Simulation summary

DFT-PBEsol predicts that an isolated Co adatom on Cu(100) with 25% In in the top layer (remark: not checked against measurements; the adatom is metastable, as it's lower once it enters or rearranges the surface; the added element's arrangement is assumed) has a hopping diffusion barrier in the easiest direction of 0.667 eV and a barrier for exchange with a surface atom of 0.210 eV.